Computed values

Task: estimate the r2SCAN+rVV10 result for a surface Ge atom (bonded to 3 Ge, and to Hf of the adsorbate; 0.4 Å below the adsorbate-free surface's top heavy atom) beside intact adsorbed HfCp(NMe2)3 on bare Ge(100), with buckled dimers (p(2×2)) (coverage 0.78 per nm²) (remark: partly dissociated, with a bond stretched by over 18%).
Answer: smallest bonded Ge–Ge distance 2.42 Å, longest Ge–Ge bond length 2.50 Å and Ge–Hf bond length to the adsorbate 2.92 Å

Q: What does hybrid DFT (HSE06) give for the Nb_Mo+F_S complex, two substituents on neighbouring sites, in isolated free-standing monolayer 2H-MoS<sub>2</sub> (remark: a lower bound, as the guest's own compounds aren't counted; not checked against measurements)?
A: The neutral defect formation energy under Mo-rich conditions (Nb referenced to bcc Nb, F to F<sub>2</sub> gas) is -3.87 eV and the neutral defect formation energy under S-rich conditions (Nb referenced to bcc Nb, F to F<sub>2</sub> gas) is -5.33 eV.

Task: estimate the RPBE//rev-vdW-DF2 result for the reaction BHOC(CH3)(CHC(CH3)(O))* → acac* + BH* on Ir(100) (acac: acetylacetonate).
Answer: barrier height from the adsorbed reactant to the transition state 0.64 eV

Task: estimate the r2SCAN+rVV10 result for the etch step (*N)2(*NH)Si(OH) + H2O(g) + NH3(g) → (*N)2Si(OH)2···*NH2 + NH3(g) (H2O adding across the Si-N back bond (to *NH), with NH3 as the proton's relay) on β-Si3N4(0001) with 6.0 NH2 and 6.0 NH per nm² (1.50 nm² cell) (remark: this method missed its lab check on barriers; a higher saddle may lie on the way; a lower path may exist; the saddle covers only a later part of the step; the saddle covers only part of the step).
Answer: energy barrier for the back reaction from the adsorbed product complex 0.99 eV

Q: What does r2SCAN + T-matrix and Boltzmann transport give for the Co<sub>i</sub> defect in zinc-blende gallium arsenide (F-43m) (net charge: +1, unpaired electrons: 2, free-carrier scattering omitted) (remark: this method missed its lab check on dopants that give free carriers; the defect's scattering is probably a little low; leaves out scattering by the defect's spin or reorientation)?
A: The lattice contribution to the thermal conductivity at 300 K with 1 × 10¹⁷ defects per cm³ is 42.6 W/mK, the phonon thermal conductivity at 300 K and a defect density of 1 × 10¹⁸ cm⁻³ is 42.4 W/mK, the lattice thermal conductivity at 300 K for a defect concentration of 1 × 10¹⁹ cm⁻³ is 40.7 W/mK, the κ<sub>ph</sub> (T = 300 K, N<sub>def</sub> = 1 × 10²⁰ cm⁻³) is 31.2 W/mK and the lattice thermal conductivity at 300 K for a defect concentration of 1 × 10²¹ cm⁻³ is 15.2 W/mK.

Q: What does hybrid DFT (HSE06) give for a Si_3≡C• defect near the interface of SiO<sub>2</sub> on the polar faces of 4H-SiC (0.8 Å into the 4H-SiC from interface 2, the C face, (000-1), of 4H-SiC against SiO2, total charge 0, reaction: C-H + H2O → C-OH + H2) (remark: one path at one site in one model; a lower spin state wasn't relaxed; not checked against measurements)?
A: The forward reaction barrier is 6.41 eV and the reverse activation energy is 4.00 eV.

Q: What does HSE06 on r2SCAN geometries give for an O atom (bonded to 3 Ga; 3.45 Å from the defect) at an O vacancy (charge 0; the missing O was bonded to 3 Ga; nearest metals Ga at 1.5 Å, In at 2.2 Å, Ga at 2.8 Å, Ga at 2.9 Å and Ga at 3.4 Å) in indium gallium oxide (amorphous, 1 In per 2 Ga) (remark: such values missed their lab check; a learned potential made the glass)?
A: The ¹⁷O C_Q is 5.63 MHz.

Task: estimate the DFT (r2SCAN) result for a Ga atom (bonded to 4 O; 3.13 Å from the defect) at an O vacancy holding two H (charge 0; as two H on metals; the missing O was bonded to 3 Ga and 1 Zn; nearest metals Ga at 1.7 Å, Ga at 2.0 Å, Ga at 2.4 Å, Zn at 2.7 Å and Ga at 3.5 Å) in a-In–Ga–Zn–O with cation ratio In:Ga:Zn = 1:4:1 (remark: not checked against measurements; a learned potential made the glass; with the core hole its sign may differ).
Answer: initial-state Ga 1s core-level binding energy shift relative to the Ga average in the defect-free film 0.54 eV and initial-state Ga 1s core-level shift (CLS) from the same atom's binding energy in the pristine structure 0.26 eV